{"formula": "RbAuTe", "sg": "Pmma", "xc": "r2SCAN+rVV10", "stiffness coefficient c11 [GPa]": 34.4, "stiffness coefficient c12 [GPa]": 11.0, "stiffness coefficient c13 [GPa]": 19.3, "stiffness coefficient c22 [GPa]": 26.1, "stiffness coefficient c23 [GPa]": 10.7, "stiffness coefficient c33 [GPa]": 31.3}
{"formula": "HfZr3O", "sg": "Pm-3m", "xc": "r2SCAN meta-GGA", "stiffness coefficient c11 [GPa]": 207, "stiffness coefficient c12 [GPa]": 98.9, "stiffness coefficient c44 [GPa]": 88.7}
{"formula": "InSe2", "sg": "C2/m", "xc": "r2SCAN+rVV10", "stiffness coefficient c44 [GPa]": 10.3, "stiffness coefficient c55 [GPa]": 11.8, "stiffness coefficient c66 [GPa]": 9.2, "stiffness coefficient c15 [GPa]": -0.1, "stiffness coefficient c25 [GPa]": -0.6, "stiffness coefficient c35 [GPa]": 2.0}
{"formula": "LaEr3S6", "sg": "P21/m", "xc": "r2SCAN meta-GGA", "stiffness coefficient c11 [GPa]": 130, "stiffness coefficient c12 [GPa]": 39.9, "stiffness coefficient c13 [GPa]": 56.4, "stiffness coefficient c22 [GPa]": 137, "stiffness coefficient c23 [GPa]": 54.6, "stiffness coefficient c33 [GPa]": 141}
{"formula": "C6H18B10O2", "sg": "P-1", "xc": "r2SCAN+rVV10", "stiffness coefficient c45 [GPa]": 1.1, "stiffness coefficient c46 [GPa]": -0.4, "stiffness coefficient c56 [GPa]": -0.9}
{"formula": "BaWF7", "sg": "P2_1/c", "xc": "r2SCAN+U", "stiffness coefficient c44 [GPa]": 14.1, "stiffness coefficient c55 [GPa]": 9.9, "stiffness coefficient c66 [GPa]": 9.3, "stiffness coefficient c15 [GPa]": 3.4, "stiffness coefficient c25 [GPa]": -0.9, "stiffness coefficient c35 [GPa]": -3.8}
{"formula": "MnRhTeO6", "sg": "P-31c", "xc": "r2SCAN+U", "stiffness coefficient c11 [GPa]": 269, "stiffness coefficient c12 [GPa]": 114, "stiffness coefficient c13 [GPa]": 58.8, "stiffness coefficient c33 [GPa]": 133, "stiffness coefficient c44 [GPa]": 34.3, "stiffness coefficient c15 [GPa]": -16.1}
{"formula": "TiO(IO3)2", "sg": "Cmc2_1", "xc": "r2SCAN+rVV10", "stiffness coefficient c44 [GPa]": 39.0, "stiffness coefficient c55 [GPa]": 46.7, "stiffness coefficient c66 [GPa]": 38.6}
{"formula": "C14H18CuMo4N10O13", "sg": "P-1", "xc": "r2SCAN+rVV10", "stiffness coefficient c45 [GPa]": 4.1, "stiffness coefficient c46 [GPa]": 1.7, "stiffness coefficient c56 [GPa]": -0.9}
{"formula": "Sr3GeSe4", "sg": "Pmm2", "xc": "r2SCAN+rVV10", "stiffness coefficient c11 [GPa]": 84.1, "stiffness coefficient c12 [GPa]": 15.6, "stiffness coefficient c13 [GPa]": 40.1, "stiffness coefficient c22 [GPa]": 108, "stiffness coefficient c23 [GPa]": 14.0, "stiffness coefficient c33 [GPa]": 78.8}
{"formula": "C8H12Br2O", "sg": "P-1", "xc": "r2SCAN+rVV10", "stiffness coefficient c11 [GPa]": 20.5, "stiffness coefficient c12 [GPa]": 10.1, "stiffness coefficient c13 [GPa]": 4.0, "stiffness coefficient c22 [GPa]": 18.6, "stiffness coefficient c23 [GPa]": 10.1, "stiffness coefficient c33 [GPa]": 23.0}
{"formula": "MgCrO4·5H2O", "sg": "P-1", "xc": "r2SCAN+rVV10", "stiffness coefficient c24 [GPa]": 0.7, "stiffness coefficient c25 [GPa]": -6.5, "stiffness coefficient c26 [GPa]": -4.7, "stiffness coefficient c34 [GPa]": -6.8, "stiffness coefficient c35 [GPa]": -3.7, "stiffness coefficient c36 [GPa]": -1.7}